| formula | space group | system | functional | remark | result |
|---|---|---|---|---|---|
| Ba₂LaBiO₆ | C2/m | manganese substituting for bismuth (Mn_Bi) | r2SCAN with HSE06 band edges | - | spectral width of the emission at T = 300 K (e⁻ capture, initial q = 0) 0.50 eV |
| CeRhAl | Pnma | dilute S solute | r²SCAN | it replaces Rh | dissolution energy at saturation 1.68 eV; relaxation volume ΔV_rel 8.2 Å³ per solute atom |
| α-potassium acid fluoride | - | hydrogen vacancy defect (Vac_H) | HSE06 | - | E(0/+1) - E_VBM 1.38 eV; E_CBM - E(0/+1) 8.02 eV; E(−1/0) - E_VBM 3.62 eV; E_CBM - E(−1/0) 5.78 eV |
| wurtzite gallium mononitride | P6₃mc | complex formed by iron substituting for gallium and scandium substituting for gallium (Fe_Ga–Sc_Ga) | r²SCAN | - | E(0/+1) - E_VBM 0.00 eV; E(−1/0) - E_VBM 2.44 eV |